First-principles data

| Compound | Case | Method | Remark | 0 K thermochemical threshold energy [eV] |
|---|---|---|---|---|
| S⁻ production by DEA to gas-phase WSF₂ with WF₂ as the neutral fragment | - | CCSD(T)//ωB97X-D3(BJ) | not checked against measurements; a ground state's spin is unsure | 3.33 |
| AlH₂ + Br⁺ + 2e⁻ channel in the electron ionization of gas-phase AlH₂Br | - | CCSD(T)//ωB97X-D3(BJ) | not checked against measurements | 16.10 |
| gas-phase reaction e + Sn(SiH₃)₃ → Sn(SiH₃)₂⁺ + SiH₃⁻ + e (ion-pair formation, rearranged cation) | - | ωB97M-V//ωB97X-D3(BJ) | not checked against measurements | 7.92 |
| gas-phase electron-impact dissociative ionization e + SnO₂ → SnO⁺ + O + 2e | - | B2GP-PLYP-D3(BJ)//ωB97X-D3(BJ) | not checked against measurements | 12.11 |
| dissociative electron capture by gaseous C₆F₁₄ to give CF₃CFCF₂CF₂CF₂CF₃⁻ and atomic fluorine | parent molecule: perfluorohexane | B2GP-PLYP-D3(BJ)//ωB97X-D3(BJ) | not checked against measurements | 2.05 |
| gas-phase dissociative electron attachment e⁻ + NbO(OMe)3 → Nb(OMe)3 + O⁻ | - | B2GP-PLYP-D3(BJ)//ωB97X-D3(BJ) | not checked against measurements | 6.46 |
| EI fragmentation MgH(NH₂) + e⁻ → [NH₂]⁺ + MgH + 2e⁻ (gas phase) | - | PBE0-D3(BJ)//ωB97X-D3(BJ) | not checked against measurements | 14.50 |
| gas-phase ion-pair formation e⁻ + GaMe(OSiH3) → Ga(OSiH3)⁺ + CH3⁻ + e⁻ | - | PBE0-D3(BJ)//ωB97X-D3(BJ) | not checked against measurements | 10.43 |
| the gas-phase dissociative ionization e⁻ + CFCl2I → CFClI⁺ + Cl + 2 e⁻ | - | CCSD(T)//ωB97X-D3(BJ) | - | 11.02 |
| dipolar dissociation (DD) channel e⁻ + Mn(OAc)₂ → [OAc]⁻ + [Mn(OAc)]⁺ + e⁻ (gas phase) | - | B2GP-PLYP-D3(BJ)//ωB97X-D3(BJ) | not checked against measurements | 8.70 |
| the gas-phase dissociative ionization e⁻ + Rh(CO)(NH3) → Rh(NH3) + CO⁺ + 2 e⁻ | - | CCSD(T)//ωB97X-D3(BJ) | not checked against measurements; spin-contaminated | 16.74 |
| gas-phase dissociative electron attachment e⁻ + Hf(NEtMe)4 → Hf(NEtMe)3⁻ + NEtMe | - | r2SCAN-D4//ωB97X-D3(BJ) | not checked against measurements | 3.79 |